Simulation summary

When MnFePtNi5 (space group P4/mmm) (-1.5% biaxial strain in the (100) plane, other dimensions held) is calculated with MACE-MPA-0 (machine-learned potential), the strain energy is 7.828 meV per atom and the avg. in-plane stress (+ = tension) is -7.323 GPa. We ran PET-OMat-S+D3(BJ) (machine-learned potential) on Na2Sb4O11 (space group R-3c) (+2% biaxial strain in the (10-10) plane, other dimensions held) and found that its strain energy is 9.256 meV per atom and its avg. in-plane stress (+ = tension) is 5.846 GPa.